Simulation summary

Within Boltzmann equation in the hybrid HSE06, with O's mass set to 108, silver(III) oxide (Ag₂O₃) [No. 43] (temperature: 300, mass of: O, mass: 108.0) is found to have an orientationally averaged κ_ph at T = 300 K from the BTE with HSE06 force constants and an artificial mass for one element of 9.74 W/(m K), a largest principal value of the HSE06 BTE lattice thermal conductivity tensor at 300 K after mass substitution on one element of 11.82 W/(m K), a lattice thermal conductivity along the least conductive direction at 300 K (BTE, HSE06, atomic mass of one element changed) of 6.14 W/(m K), a lattice thermal conductivity anisotropy ratio κ_max/κ_min at 300 K (BTE, HSE06, one element's mass changed) of 1.92, a directionally averaged lattice thermal conductivity of the isotopically pure crystal at 300 K from the Boltzmann transport equation using HSE06, with an altered atomic mass for one element of 9.77 W/(m K) and a mean frequency-normalised phonon broadening at 300 K from HSE06 Boltzmann transport with one element's atomic mass artificially changed of 0.64 %. Pd₄ErCa₃ [No. 123] was studied in r²SCAN, where its phonon-limited resistivity at 300 K along the most conductive direction (r2SCAN, with any spin-orbit correction) equals 8.48 μΩ-cm. Within AMSET without the carriers' screening of phonons (r2SCAN's bands fitted to HSE06's, with spin-orbit coupling), GaAgSeS [No. 9] is found to have a μ_n at 600 K from AMSET of 126 cm²/(V s), an n-type PF_max at 600 K calculated with AMSET of 4.7 μW/(cm K²), a thermoelectric power from AMSET for 10¹⁹ electrons/cm³ at 600 K of -172 μV K⁻¹, a maximum n-type thermoelectric figure of merit at 600 K for an assumed κ_L of 0.23, an electron mobility μ_e at 600 K along the second-highest-mobility axis (AMSET) of 123 cm²/(V s) and an electron POP scattering rate at 600 K (undoped crystal) of 71.4 per ps. Sc₅SbSe₄ [No. 71] was studied in G0W0@r2SCAN, where its excited-electron lifetime at 2 eV from one-shot GW equals 1.8 fs, its electron inelastic mean free path λ at 2 eV in the G0W0 approximation equals 0.39 nm, its electron inelastic mean free path λ at 5 eV in the G0W0 approximation equals 0.4 nm, its hot-hole lifetime at 2 eV (G0W0) equals 9.1 fs and its hole IMFP at 2 eV (G0W0) equals 3.6 nm. LiCoPO4 [Cc] was studied in r2SCAN+U, with HSE06's ε∞, where its maximum zone-center phonon frequency with LO-TO splitting equals 1129 cm⁻¹. Within r2SCAN with the gap of HSE06, with independent particles, ilmenite-type calcium stannate is found to have a max. principal RI (λ = 450 nm) of 1.91. Within r²SCAN, lutetium gallium garnet (Lu₃Ga₅O₁₂) [No. 230] is found to have a formation energy of -2.79 eV atom⁻¹. Ni₁₆Co₁₃ [No. 217] was studied in r²SCAN, where its shear elastic modulus equals 65 GPa and its Young modulus equals 177 GPa. Within r²SCAN, a (114) slab of Al₃Cu₁₂Si [No. 123] is found to have an E_vac − E_F of 4.90 eV. Within r²SCAN, Zr₇Ba₂O₁₆ [No. 148] is found to have an average volume per atom of 13.2 A^3/atom. ThAgCsS₃ [No. 63] was studied in HSE, where its theoretical band gap E_g equals 3.32 eV. Within r²SCAN, Ni₃Ge₂ [No. 62] is found to have a theoretical density of 8.54 g cm⁻³, an energy relative to the most stable decomposition products of -2 meV/atom, a cohesive energy of 4.61 eV atom⁻¹ and a DOS at the Fermi level of 0.57 per eV per atom.